DFT results

With DFT-r2SCAN, we obtain for MgNb2B6 (space group P6/mmm) a (1/ρ)(dρ/dT) at 300 K of 0.47 % per K, an electrical resistivity at 77 K of 0.89 μΩ cm, an electrical resistivity ρ at 300 K of a 8 nm wire oriented along the most favourable of the three axes of 23 μΩ cm, a 300 K current-weighted mean free path of conduction electrons of 14 nm, a Drude momentum relaxation time at 300 K of 19 fs and an electronic thermal conductivity from the Wiedemann–Franz law at 300 K of 57 W m⁻¹ K⁻¹.
With DFT-r2SCAN, we obtain for Ba3Sc2O7 (space group I4/mmm) (remark: has imaginary modes) a min. phonon freq. (imag. as negative) of -104 cm^-1.
With r2SCAN+SOC, we obtain for holes in SbAsO4 (space group P21/m) a max. power factor/τ (T = 300 K) of 25 ×10¹⁰ W/(m K² s), a max. power factor/τ (T = 600 K) of 57 ×10¹⁰ W/(m K² s) and a max. power factor/τ (T = 900 K) of 79 ×10¹⁰ W/(m K² s).
With r2SCAN+rVV10, we obtain for Ag3VSe4 (space group P-43m) an average on-site force constant of Ag of 78 N/m, an average on-site force constant of V of 234 N/m and an average on-site force constant of Se of 136 N/m.